Computed values

InGaZnO4 in a low-density amorphous state at 5.53 g/cm³, O atom (bonded to 2 In and 1 Zn at 1.87 to 2.13 Å), sample 2, generated by quenching, no defect introduced
functional: DFT-r2SCAN
remark: such values missed their lab check; a learned potential made the glass
quadrupole coupling C_Q of ¹⁷O: 5.45 MHz
field-gradient asymmetry η: 0.25